Computed values

According to r2SCAN meta-GGA, Al11Ni6La5 (space group Cmmm, #65) has a CIE 1976 lightness of 80, a CIE a* of -1, a CIE b* of 1 and a chroma C* of 1.
At the r2SCAN meta-GGA level, Sn2AgPtSr2 (space group Pmc2_1, #26) shows a CIE 1976 lightness of 71, a CIE a* of -5, a CIE b* of -5 and a chroma C* of 7.
At the r2SCAN meta-GGA level, Al3ZnTa2 (space group P6_3/mmc, #194) shows a CIE 1976 lightness of 77, a CIE a* of 3, a CIE b* of 0.00 and a chroma C* of 3.
According to r2SCAN meta-GGA, RhNi2Sr (space group R3m, #160) has a CIE 1976 lightness of 79, a CIE a* of 0.00, a CIE b* of 3 and a chroma C* of 3.
According to r2SCAN meta-GGA, RhHfAs (space group Pnma, #62) has a CIE 1976 lightness of 76, a CIE a* of 4, a CIE b* of 1 and a chroma C* of 4.
At the r2SCAN+rVV10 level, Sr6Sb2ON (space group Fm-3m) shows a CIE 1976 lightness of 52, a CIE a* of -5, a CIE b* of -14 and a chroma C* of 15.
At the r2SCAN meta-GGA level, Al2Zn2Ni3 (space group R-3m, #166) shows a CIE 1976 lightness of 82, a CIE a* of 0.00, a CIE b* of 19 and a chroma C* of 19.
According to r2SCAN meta-GGA, cubic Laves phase Ni2La has a CIE 1976 lightness of 79, a CIE a* of 0.00, a CIE b* of -4 and a chroma C* of 4.
At the r2SCAN meta-GGA level, V2Rh9Cu (space group P4/mmm) shows a CIE 1976 lightness of 90, a CIE a* of 0.00, a CIE b* of 1 and a chroma C* of 1.
According to r2SCAN+rVV10, Sb5Se5S2 (space group C2/m, #12) has a CIE 1976 lightness of 75, a CIE a* of 0.00, a CIE b* of -2 and a chroma C* of 2.
According to r2SCAN meta-GGA, ZnTiHf (space group I4mm, #107) has a CIE 1976 lightness of 80, a CIE a* of -2, a CIE b* of 3 and a chroma C* of 4.
According to r2SCAN meta-GGA, Cu3Ni (space group Pmmn, #59) has a CIE 1976 lightness of 83, a CIE a* of 0.00, a CIE b* of 3 and a chroma C* of 3.